Computed values

At the r²SCAN+rVV10 level, GaSe(0001) [P6₃/mmc] deposited on TeO₂(110) shows a separation work of 0.183 J/m², a minimum distance across the interface d_min of 3.44 Å and a dipole potential step across the interface of 0.0608 eV.

At the r²SCAN+rVV10 level, PdSi(111) deposited on ScN(100) (remark: this method failed a lab check: work of separation) shows a separation work of 1.60 J/m².

At the r²SCAN+rVV10 level, Fm-3m CaO(100) on F-43m BN(110) shows a separation work of 0.417 J/m², a minimum distance across the interface d_min of 2.88 Å and a dipole potential step across the interface of -0.296 eV.

At the r²SCAN+rVV10 level, ilmenite-type CaSnO₃(0001) deposited on BeO(0001)A shows a separation work of 2.67 J/m², a minimum distance across the interface d_min of 1.85 Å and a dipole potential step across the interface of -4.24 eV.

At the r²SCAN+rVV10 level, I4/mmm Hf3Te2(001) on Fm-3m Cu(100) shows a separation work of 1.02 J/m², a minimum distance across the interface d_min of 2.69 Å and a contact potential difference of -0.590 eV.

According to r²SCAN+rVV10, CrGeTe₃(0001) deposited on BAs(111)B has a separation work of 0.254 J/m² and a minimum distance across the interface d_min of 3.60 Å.

According to r²SCAN+rVV10, Aea2 Si2CN4(100) on R3m GeTe(11-20) has a separation work of 0.629 J/m², a minimum distance across the interface d_min of 1.91 Å and a dipole potential step across the interface of 0.957 eV.

According to r²SCAN+rVV10, Y₂GeO₅(101̄) deposited on hexagonal MoTe₂(0001) has a separation work of 0.342 J/m², a minimum distance across the interface d_min of 3.28 Å and a dipole potential step across the interface of 0.372 eV.

At the r²SCAN+rVV10 level, Fm-3m HoAs(100) on Fm-3m Pt(100) shows a separation work of 3.23 J/m², a minimum distance across the interface d_min of 2.41 Å and a contact potential difference of -1.74 eV.

At the r²SCAN+rVV10 level, TaMoN(001) deposited on TiB(001) shows a separation work of 3.90 J/m², a minimum distance across the interface d_min of 1.97 Å and a contact potential difference of -0.923 eV.

At the r²SCAN+rVV10 level, P4/mmm NbIr(110) on Fm-3m TiC(100) shows a separation work of 3.89 J/m², a minimum distance across the interface d_min of 2.06 Å and a contact potential difference of 0.0170 eV.

According to r²SCAN+rVV10, rhombohedral MoS₂(0001) deposited on InP(111)B has a separation work of 0.346 J/m², a minimum distance across the interface d_min of 2.63 Å and a dipole potential step across the interface of -0.244 eV.

According to r²SCAN+rVV10, Sr₂B₂O₅(001) deposited on WS₂(0001) has a separation work of 0.364 J/m², a minimum distance across the interface d_min of 3.03 Å and a dipole potential step across the interface of -0.371 eV.

At the r²SCAN+rVV10 level, CuAlS₂(101) deposited on KBr(110), coincidence cell 2 shows a separation work of 0.538 J/m², a minimum distance across the interface d_min of 2.42 Å and a dipole potential step across the interface of 2.13 eV.

According to r²SCAN+rVV10, hexagonal MoS₂(0001) deposited on GaAs(110) has a separation work of 0.259 J/m², a minimum distance across the interface d_min of 3.42 Å and a dipole potential step across the interface of 0.150 eV.

At the r²SCAN+rVV10 level, Pb(111) on ZrO2-ended BaZrO3(001) (cubic perovskite structure) (remark: this method failed a lab check: a work of adhesion's change between two substrates) shows an ideal work of separation (W_sep) of 0.560 J/m², an interfacial work of adhesion (bounded above by 2γ of the metal) of 0.562 J/m² and a Young contact angle θ_Y of 78.0 °.